First-principles data

| Crystal | Case | Method | Remark | Result |
|---|---|---|---|---|
| P-4m2 InAlP2 doped with 1.4×10²¹ cm⁻³ Mg (12.5% of the Al sites) | ordered alloy, periodic array of neutral dopants, at the undoped r2SCAN lattice, no spin-orbit coupling | TASK on r2SCAN geometries | the same calculation in HSE06 missed its lab check | rigid-band m*_opt of the dopant-free host at matched hole concentration 0.676 m_e; unscreened plasma frequency ħω_p (rigid-band model of the undoped host, same hole density) 1.67 eV |
| P3̅m1 HfS2 with Br at 3.1×10²⁰ cm⁻³ on 1.04% of S sites | bulk layered crystal, periodic array of neutral dopants, at the undoped r2SCAN+rVV10 lattice, no spin-orbit coupling | LAK on r2SCAN+rVV10 geometries | the same calculation in HSE06 missed its lab check | m*_opt (undoped host, rigid bands, same electron concentration) 0.700 m_e; ħω_p (unscreened, undoped host in the RBA, equal electron density) 0.782 eV |